1. Ru5Si3 [Pbam], (100) surface, 5.2 Å film: DFT (LDA) specific surface energy 2.88 J m⁻²
2. PdSeS(0 1 0) slab [Pca2₁], 17.1-Å-thick slab: DFT-PBEsol specific surface energy 0.58 J m⁻²
3. t-hafnium dioxide(1 0 0) slab, 5.3-Å-thick slab: DFT-PBE (remark: doubtful: it includes the strain energy of another functional's geometry) specific surface energy 1.70 J m⁻²
4. Ti₂CN(112̄0) slab [R3̄m], 4.5-Å-thick slab: DFT (LDA) specific surface energy 3.87 J m⁻²